Relaxed structures from a DFT study of the aqueous oxidation of the Si-H bond of Si(SiH3)3-H (a cluster model of silicon) by Cl2; 3 further explicit waters

They can include metastable forms and fragments. Learned potentials proposed many of the starting structures.

The reactants' complex (2 Cl, 16 H, 3 O and 4 Si atoms, singlet), relaxed in B3LYP-D4 in a continuum of water:
25
pbc="F F F"
Si 0.36 2.597 -0.041
Si -0.966 0.712 0.402
Si -1.511 -0.332 -1.627
Si -2.93 1.349 1.513
H -0.2 -0.215 1.277
Cl -0.196 -3.213 0.327
Cl -1.832 -3.059 1.603
O 1.725 -3.326 -1.198
O 2.656 -0.783 -1.09
O 2.82 -0.019 1.551
H 0.861 3.204 1.221
H -0.44 3.618 -0.768
H 1.529 2.233 -0.884
H -0.294 -0.827 -2.32
H -2.171 0.67 -2.508
H -2.451 -1.465 -1.43
H -3.711 2.286 0.664
H -3.778 0.162 1.806
H -2.618 2.031 2.798
H 2.05 -2.385 -1.181
H 1.309 -3.43 -2.069
H 2.059 -0.17 -1.544
H 2.687 -0.466 -0.155
H 3.092 0.904 1.677
H 1.951 -0.077 1.978

The products' complex (2 Cl, 16 H, 3 O and 4 Si atoms, singlet), relaxed in B3LYP-D4 in a continuum of water:
25
pbc="F F F"
Si 0.195 -0.647 -1.836
Si 0.897 -2.043 -0.084
Si 3.021 -1.541 0.78
Si -0.754 -2.483 1.528
H -2.901 0.486 0.44
Cl 1.185 -3.971 -1.055
Cl 0.531 0.626 1.312
O 0.512 3.078 -0.624
O -2.471 1.275 0.81
O -1.984 3.02 -0.924
H 0.112 -1.439 -3.095
H -1.149 -0.077 -1.568
H 1.157 0.461 -2.06
H 2.993 -1.436 2.261
H 3.551 -0.277 0.209
H 3.968 -2.634 0.42
H -1.151 -3.917 1.447
H -0.256 -2.225 2.903
H -1.969 -1.664 1.286
H 0.649 2.3 -0.027
H 0.991 2.859 -1.441
H -2.372 3.874 -0.661
H -1.554 0.981 1.044
H -0.937 3.098 -0.852
H -2.264 2.294 -0.212
